First-principles data

When AgO (silver monoxide) [C2/m, monoclinic] is calculated with r2SCAN+rVV10, from the optical spectrum, the free-carrier plasma frequency ω<sub>p</sub> is 1.81 eV. We ran PBEsol, from the optical spectrum on SrAgBi2O6 [Cmmm] (wavelength: 633, thickness: 200) and found that its free-carrier plasma frequency ω<sub>p</sub> is 2.21 eV. When Mg<sub>3</sub>Pd<sub>3</sub>SnSb<sub>2</sub> [I-4m2, tetragonal] (wavelength: 633, thickness: 10) is calculated with PBEsol, from the optical spectrum, the free-carrier plasma frequency ω<sub>p</sub> is 5.82 eV. We ran PBEsol, from the optical spectrum on Mg2NiPd [Fm-3m] (wavelength: 633, thickness: 10) and found that its free-carrier plasma frequency ω<sub>p</sub> is 6.62 eV.